With r2SCAN meta-GGA, we obtain for Ba4Hf3O10 [I4/mmm] (at 300 K) a median mean free path Λ of thermal energy carriers of 14 nm, a v_median of heat-carrying phonons of 2.7 km s⁻¹ and a median lifetime of the phonons responsible for heat conduction of 5.7 ps.